Calculated properties

1. C1 Li1 (Immm): PBEsol on HSE06 bands+SOC spherically averaged electron mobility μn (300 K) 89.46 cm2/V·s, mean μe in the strained plane at room temperature 82.91 cm2/V·s, μe,⊥(300 K) along the strain-plane normal 102.6 cm2/V·s